crystal  symmetry  functional  hyperbolic spectral bandwidth Δ(ħω) [eV]  mean ε2 over 800–2500 nm (interband only, no Drude term)
AgIn3Sn2Se8  R3m, rhombohedral  r2SCAN+rVV10  0.00  3.5
PdTeSe  P21/m, monoclinic  r2SCAN  0.00  47
Y3Mg3ZnGa2  P-62m, hexagonal  r2SCAN  0.00  35
Ca3Rh3Ge8  C2/m  r2SCAN  0.00  42